Computed values

formula  space group  system  theory  remark  result
hydrogen loss from adsorbed CH3CH2I (CH3CH2I* → CH3CHI* + H*) on the Rh(111) slab carrying 1.9 preadsorbed C5H4Me groups per nm²  -  slab cell with a surface area of 1.57 nm²  harmonic transition-state theory on RPBE//rev-vdW-DF2  any barrier to entering the layer is left out; only an estimate, as no saddle converged; further bonds break past the saddle  log10 of the unblocked reaction probability per gas-surface encounter at 300 °C (no blocking by the layer) -13.5
the transition state of the gas-phase oxidative addition Rh(Me-amd)(CO)2 + Si2H6 → Rh(Me-amd)(SiH3)2(CO)2  -  singlet path; Me-amd: N,N'-dimethylacetamidinate  ωB97X-D3(BJ)  -  Si···Si distance (breaking bond) 2.42 angstrom; Si-Si Mayer bond order (breaking bond) 0.77; Rh-Si bond distance, shorter forming bond 2.60 angstrom; Mayer bond order of the shorter forming Rh-Si bond 0.38; Rh···Si distance, longer forming bond 2.77 angstrom; Rh-Si Mayer bond order of the longer forming bond 0.28
bixbyite In2O3 exposing an adsorbate-free (111) plane  -  C atom (bonded to 3 F and C; one of 2 alike) of intact adsorbed hexafluoroacetylacetone (enol), coverage = 0.56/nm2  PBEsol ΔSCF on r2SCAN+rVV10 geometries  its lab check passed, but had no case like this  C 1s binding energy (referenced to the vacuum level of the adsorbate-free surface, calibrated to one measured line) 296.79 eV
trigonal α-quartz SiO2 (0001), bare and siloxane-reconstructed, then loaded with HF at 3.5 per square nanometre  -  recoil ejection of SiF(OH) from the surface, SiF(OH) launched as a whole along the outward normal, its Si having 2 bonds to surface O and lying 2.08 Å below the outermost atom, 1.44 nm² surface cell, T = 0 K  r2SCAN molecular dynamics  not checked against measurements  estimated outward kinetic energy E_k retained by SiFO(OH) after ejection by a recoil of 19.79 eV 0.08 eV
reaction IrCp(CO)2* → IrCp(CO)* + CO* on Ir(111) precovered with 5.6 CO per nm²  -  slab cell with a surface area of 1.61 nm²  harmonic transition-state theory on r2SCAN+rVV10//rev-vdW-DF2  the same calculation in rev-vdW-DF2 missed its lab check on clean surfaces' barriers; may be too fast, as any rise to the separated fragments isn't counted  log10 of the unblocked reaction probability per gas-surface encounter at 300 °C (no blocking by the layer) 0.0
substitutional N on an O site near the amorphous Al2O3/amorphous InGaZnO4 interface  -  a-InGaZnO4 side, 0.6 Å from interface 2, local coordination 1 Al + 1 Ga + 1 In  TASK  one site in one model; the glass itself may hold the carrier; the same calculation in HSE06 missed its lab check  E(0/-1) − E_V, with E_V of amorphous InGaZnO4 1.63 eV
HN(CH3)2 on the Al-terminated (110) surface of D0₂₃ ZrAl3  -  -  optB88-vdW//rev-vdW-DF2  the same calculation in rev-vdW-DF2 missed its lab check on binding energies  ΔG of adsorption at 200 °C and a pressure of 10 Pa, harmonic adsorbate model 0.00 eV; ΔG of adsorption at 300 °C and a pressure of 10 Pa, harmonic adsorbate model 0.25 eV; ΔG of adsorption at 400 °C and a pressure of 10 Pa, harmonic adsorbate model 0.50 eV
beta-gallium oxide  -  (Ti_Ga + O_i) complex, charge 0, spin 1/2, on the Ga site with 6 O at a mean 2.00 Å, about C1 symmetry, nucleus: O with 1 Ti at 1.93 Å, 1 O at 1.97 Å and 1 Ga at 2.01 Å, part of the defect and with the most spin  PBEsol on HSE06 geometries  this charge is never the stable one  ¹⁷O isotropic hyperfine coupling constant -20.5 MHz; anisotropic ¹⁷O hyperfine coupling constant b (A∥ = a + 2b) -85.9 MHz; quadrupolar coupling constant χ of oxygen-17 -5.76 MHz; spin density integrated over the atom's Voronoi cell 0.521 electrons
amorphous indium zinc oxide with an atomic In:Zn ratio of 1:5  -  Zn atom (bonded to 4 O; 3.73 Å from the defect) at an O vacancy (charge +2; the missing O was bonded to 4 Zn; nearest metals Zn at 2.1 Å, Zn at 2.4 Å, Zn at 2.5 Å, Zn at 3.1 Å and Zn at 3.2 Å)  r²SCAN  not checked against measurements; a learned potential made the glass; includes a lasting rearrangement of the glass; without the cell's charged background, about 0.2 eV higher per unit of positive charge; with the core hole its sign may differ  Zn 1s BE shift (initial state only) vs. mean Zn BE of the defect-free film 0.13 eV; change in the atom's initial-state Zn 1s binding energy on introducing the defect 0.12 eV
amorphous indium zinc oxide with an atomic In:Zn ratio of 1:3  -  O atom (bonded to 1 In and 3 Zn at 1.94 to 2.10 Å), no defects, quench #5  r2SCAN with semicore states  such values missed their lab check; a learned potential made the glass  oxygen-17 quadrupolar coupling C_Q 1.19 MHz
amorphous gallium zinc oxide with an atomic Ga:Zn ratio of 1:2  -  O atom (bonded to 2 Ga and 1 Zn; 2.59 Å from the defect) at interstitial H (charge -1; as H on metal; nearest metals Zn at 1.6 Å, Zn at 1.7 Å, Zn at 2.9 Å, Zn at 3.1 Å and Ga at 3.2 Å)  LAK on r2SCAN geometries  such values missed their lab check; a learned potential made the glass; usually not the lowest form at this charge  oxygen-17 quadrupolar coupling C_Q 5.63 MHz
Si(111), with one Cl on each top Si atom, then modified (Cl replaced by F: 0.9 per nm²)  -  recoil ejection of SiF from the surface, kick along the outward normal to the group SiF as a whole, which has 3 Si-Si bonds to the surface and whose Si lies 2.07 Å below the highest atom, 1.15 nm² cell at 0 K, one trajectory after a recoil of 7.732 eV  r2SCAN molecular dynamics  -  potential energy change at 113.59 fs 6.33 eV; potential energy change at 139.74 fs 6.30 eV
monoclinic hafnium oxide  -  (Ba_Hf + Ta_Hf) complex, spin-polarized, total moment 1 μB at charge state 0 and 0 μB at charge state -1, not the lowest-energy structure but a metastable one at charge state -1  HSE06  one charge is never the lowest (negative U); the host also self-traps holes; from an extrapolated curve; such barriers missed their lab check, and real ones can be far lower  classical hole capture barrier at charge -1 from the configuration coordinate diagram 0.01 eV
amorphous Nb2O5  -  reaction Nb-O + NH3 → Nb-NH2 + H-O of one molecule with one Nb-O bond, at one 2 Å bond picked as typical, with the attacked Nb bonded to 6 O, and the leaving O to 2 Nb at an angle of 148° to the bond  transition-state theory on r2SCAN+rVV10  not checked against measurements; a learned potential made the glass; other bonds change too; the search is unsure in glasses with a metal; the attacked bond doesn't fully break; no tunnelling or back reaction  log10 per-bond rate (s⁻¹, equilibrated with 1 bar of gas, 400 °C) -6.3; log10 per-bond rate (s⁻¹, equilibrated with 1 bar of gas, 900 °C) -1.7
orthorhombic Mg1 O2 Zn1  Pmc2_1  Co_Mg, ordered structure, atoms exchanged with the bulk elements  HSE06  a hybrid suits this metal reservoir poorly; not checked against measurements  formation energy for E_F in the middle of the band gap 2.34 eV; thermodynamically stable charge state at E_F = E_VBM + E_g/2 0.00 e; E_f(q = +1, E_F = E_VBM) 0.71 eV; E_f(q = 0, E_F = E_VBM) 2.34 eV
zircon (ZrSiO4)  -  B_i, lowest-energy structure on the migration pathway  DD-r2SCAN  a rival form or path lies close; not checked against measurements  V_rel (q = -1, E_F = VBM) 13.8 Å^3; relaxation volume in charge state -1 with the Fermi level at the conduction band minimum 9.5 Å^3
gaseous La(NH2)(OEt)2  -  name: amidodiethoxolanthanum  B2GP-PLYP-D3(BJ)//ωB97X-D3(BJ)  not checked against measurements  IE_v 8.32 eV; IE_ad 7.40 eV; vertical electron affinity (VEA) 0.28 eV; EA_adiab 0.39 eV; anion vertical electron detachment energy (VEDE) 0.50 eV
4H-silicon carbide  P6_3mc  (C_Si + S_C) complex, 4H polytype, charge 0, on the C site with 4 Si at 1.88 to 1.90 Å and the Si site with 4 C at 1.88 to 1.89 Å, atom: Si with 3 C at 1.85 Å and 1 S at 2.14 Å, 2.1 Å from the defect  r²SCAN  -  ground-state q_Bader(Si) 2.72 e; change in Si Bader charge relative to the perfect crystal -0.01 e
wurtzite aluminum nitride  -  (Ge_Al + Zr_Al) complex, global-minimum configuration found for each charge state  HSE06  not checked against measurements  ε(0/-1) − E_VBM at ΔV/V = -1.5% (hydrostatic) 4.484 eV; ε(0/-1) − E_VBM at ΔV/V = +1.5% (hydrostatic) 4.439 eV; defect level E(0/-1) − E_v, (001) biaxial strain of -2% 4.738 eV; defect level E(0/-1) − E_v, (001) biaxial strain of +2% 4.179 eV; ε(0/-1) − E_VBM for the lowest-energy orientation under [100] uniaxial stress at -1% strain 4.522 eV; ε(0/-1) − E_VBM for the lowest-energy orientation under [100] uniaxial stress at +1% strain 4.421 eV
gaseous MoF4I2  -  -  ωB97X-D3(BJ)  -  permanent electric dipole moment (μ) 0.00 D
Pt(111), with a quarter layer of O in fcc hollows (2×2)  -  Ru atom (in C9H9O3Ru; bonded to 7 C, and to Pt of the surface) of the adsorbed product of the step Ru(dmbd)(CO)3 → C9H9O3Ru* + H* (Ru(dmbd)(CO)3 dissociates at a C-H bond of one of the diene's methyls; dmbd = 2,3-dimethylbutadiene), coverage 0.94 per nm²  r2SCAN on r2SCAN+rVV10 geometries  the program warned about the relaxation's electronic state; the product may have lower forms  ground-state partial charge on Ru from Bader analysis 0.73 e; Bader charge on Ru in the core-hole state, including the charge of the hole 0.36 e; adsorbate's uptake of Bader electrons in response to core ionisation (overstates the charge transfer) 0.92
hexagonal TaN (tantalum nitride)  P-6m2  one S atom captured by the Ta monovacancy, S coordination: 2 N, incl. E_f(V_Ta) vs. elemental Ta, S source: H2S, H2 released  PBEsol on rescaled r2SCAN geometries  not checked against measurements  dissolution energy neglecting zero-point vibrations 6.04 eV; heat of solution with the ZPE correction calculated in r2SCAN 5.96 eV
the aqueous reaction H2O + SiF(OH)(GeH3)2 → SiF(OH)2(GeH3) + GeH4  -  undissociated molecules at 1 mol/L in pure water, no explicit solvent  r2SCAN-D4/SMD//B3LYP-D4  checked against only a few measurements  reaction Gibbs energy Δ_rG at 25 °C -110.6 kJ/mol
cubic Y2O3  Ia-3  Ca on Y's site next to F on O's site, charge -1, spin 1/2, on the Y site with 6 O at a mean 2.28 Å, about C1 symmetry, nucleus: O with 4 Y at 2.21 to 2.30 Å, 4.55 Å from the atom with the most spin  PBEsol on HSE06 geometries  -  ¹⁷O isotropic hyperfine coupling constant -13.8 MHz; anisotropic ¹⁷O hyperfine coupling constant b (A∥ = a + 2b) -2.91 MHz; spin density integrated over the atom's Voronoi cell 0.060 electrons